At the HISS level, the (100) Au2Cu8Si surface in C2/m, monoclinic (6.3 Å film) shows a calculated band gap of 0.00 eV.